Formula	Symmetry	Theory	Remark	Bulk modulus K [GPa]	experimental value
rhombohedral CsNa2RhCl6 (cesium sodium rhodium chloride)	No. 148	GGA-PBEsol	-	14	-
tetragonal In-Sc-Ti-Ag compound In2Sc5TiAg4	No. 139	GGA-PBEsol	-	88	-
Sc2ZrN3	Immm	HSE12s	-	244	-
orthorhombic Mg2GeO4 (magnesium orthogermanate)	No. 74	GGA-PBEsol	-	152	Mg2GeO4 (phase not stated): bulk modulus 179 GPa
monoclinic BaMgB2O5	No. 5	SevenNet-0+D3(BJ) (machine-learned potential)	-	54	-
rhombohedral HgBiAs (mercury bismuth arsenide)	No. 160	PET-OMat-S (machine-learned potential)	doubtful: it relaxed to a cell whose proportions differ from the given one's by over 8%	18	-
cubic Ti3Ge (titanium germanide)	No. 221	GGA-PBEsol	-	135	-
tetragonal La2YSnN (lanthanum yttrium tin nitride)	No. 123	PET-OMAD-S (machine-learned potential)	-	73	-